Simulation summary

ruthenium nickel silicide RuNi3Si4 [No. 6] | DFT (PBE) | volume: 12.6 Å3/atom
Li3PSeS3 [No. 38] | DFT (PBE) | volume: 20.7 Å3/atom
TiMo3Co8 [P-4m2] | DFT (PBEsol) | volume: 11.6 Å3/atom
Mg3Al2N4 [C2/c] | DFT (PBE) | volume: 11.1 Å3/atom